{"compound": "4H-SiC", "space_group": "P6₃mc", "system": "C-site Mg, 4H phase, quasicubic C site, charge-neutral, Mg displaced into an interstitial–vacancy-like configuration", "method": "DFT-HSE06", "remark": "from a small supercell, whose images affect the defect strongly", "minimum magnesium–carbon separation within the combined coordination environment of Mg and its starting site [Å]": 2.07, "Mg–C bond-stretching force constant (closest C atom among the neighbours of Mg and of its original site) [eV/Å²]": 6.8, "interatomic distance from Mg to each of its 2nd to 3rd nearest C among the neighbours of Mg and of its original site [Å]": 2.11, "longitudinal force constant between Mg and each of the 2nd to 3rd nearest C atoms neighboring it or its starting site [eV/Å²]": 5.2, "magnesium–silicon separation (2 closest Si atoms neighbouring Mg or its initial position) [Å]": 2.25, "Mg–Si bond-stretching force constant k (2 closest Si among the neighbours of Mg and of its original site) [eV/Å²]": 12.6}